Computed values

1. N on O's site in amorphous In-Zn oxide (In:Zn = 1:2), at an O site originally bonded to Zn at 1.95 Å, Zn at 1.98 Å, In at 2.17 Å, In at 2.28 Å, Fermi level at the conduction band minimum, against ½N2 and ½O2: HSE06 (relaxed in HSE06) (remark: a learned potential made the glass; not checked against measurements, and a related check on crystals missed; one site in one model) defect formation energy, q = +1 5.38 eV, defect formation energy, q = 0 4.77 eV, defect formation energy, q = -1 4.60 eV
2. cyclo[CH(SiCl2)CHCHCHCH] adsorbed on Ni/Si-terminated NiSi(010) (axes b < a < c): rev-vdW-DF2 (remark: this method missed its lab check) formation energy referenced to gas-phase HCl, SiH$_{4}$, CH$_{4}$ and H$_{2}$ 1.49 eV
3. interstitial O in amorphous InGaZnO4 of low density (4.75 g/cm³), at a site where it rests at charge 0 as a peroxide ion, with O bonded to Zn at 2.01 Å, In at 2.25 Å, and O bonded to Ga at 1.90 Å, In at 2.27 Å, Fermi level at the conduction band minimum, against ½O2: r2SCAN (remark: a learned potential made the glass; not checked against measurements, and a related check on crystals missed; a single hole may be bound too weakly; one site in one model; includes a lasting rearrangement of the glass; a lower form of another sort isn't counted) defect formation energy, q = -1 -0.10 eV
4. O$_{2}$ molecule at an interstitial site in amorphous InGaZnO with an In:Ga:Zn ratio of 2:1:1, at a site beside a void where it rests at charge 0 as a triplet O2 molecule, with O bonded to In at 2.61 Å, and O bonded to Zn at 2.30 Å, Fermi level at the conduction band minimum, against O2 gas: HSE06 (relaxed in HSE06) (remark: a learned potential made the glass; not checked against measurements, and a related check on crystals missed; without dispersion; one site in one model; includes a lasting rearrangement of the glass) defect formation energy, q = -1 0.57 eV, defect formation energy, q = -2 -0.12 eV